[r2SCAN] Rb2Se2O3 (P-3m1): calculated density = 3.76 g/cm3, energy above the lowest-energy combination of other phases = 150 meV/atom, E_coh = 3.36 eV atom⁻¹
[r2SCAN] FeCoLi2O4 (I-4m2): calculated density = 4.57 g/cm3, E_coh = 4.72 eV atom⁻¹
[PBE] AlNi6Se2 (I-4m2), no spin: calculated density = 7.14 g/cm3, E_coh = 4.43 eV atom⁻¹, density of states at the Fermi level = 0.64 per eV per atom
[r2SCAN] Zr6ZnGa3 (Amm2): calculated density = 6.87 g/cm3, E_coh = 4.91 eV atom⁻¹, density of states at the Fermi level = 1.021 per eV per atom
[r2SCAN] K2CuAuBr6 (P21/c): calculated density = 4.42 g/cm3, energy above the lowest-energy combination of other phases = 7 meV/atom, E_coh = 2.71 eV atom⁻¹
[r2SCAN] Ga2Mg5 (Ibam): calculated density = 3.07 g/cm3, energy above the lowest-energy combination of other phases = -10 meV/atom, E_coh = 2.18 eV atom⁻¹, density of states at the Fermi level = 0.35 per eV per atom
[r2SCAN+rVV10] Ni3Cs2Se4 (Fmmm): calculated density = 5.37 g/cm3, energy above the lowest-energy combination of other phases = -68 meV/atom, E_coh = 3.79 eV atom⁻¹
[r2SCAN] HfLi2P2 (P-3m1): calculated density = 5.04 g/cm3, energy above the lowest-energy combination of other phases = -51 meV/atom, E_coh = 4.33 eV atom⁻¹, density of states at the Fermi level = 0.024 per eV per atom
[r2SCAN] V4TiC4 (I4/m): calculated density = 5.47 g/cm3, energy above the lowest-energy combination of other phases = 31 meV/atom, E_coh = 6.67 eV atom⁻¹, density of states at the Fermi level = 0.57 per eV per atom
[r2SCAN] Si (P6122): calculated density = 2.13 g/cm3, energy above the lowest-energy combination of other phases = 74 meV/atom, E_coh = 4.59 eV atom⁻¹ [experiment: Si (amorphous): density = 2.32 g/cm³ (300 K); Si (diamond structure, Fd-3m): cohesive energy = 4.63 eV per atom]
[r2SCAN] Ti2CrLiO6 (R3): calculated density = 4.22 g/cm3, energy above the lowest-energy combination of other phases = 13 meV/atom, E_coh = 6.11 eV atom⁻¹
[r2SCAN+rVV10] PtCuF6 (P-1): calculated density = 6.60 g/cm3, energy above the lowest-energy combination of other phases = -70 meV/atom, E_coh = 3.62 eV atom⁻¹